compound; space group; theory; remark; mixing energy relative to ScTaRu2Si2 and ScNbRu2Si2 in the Pmn21 structure [meV per atom]
Sc2TaNbRu4Si4; Pm; r²SCAN+rVV10; doubtful: it includes the strain energy of another functional's geometry; -0.189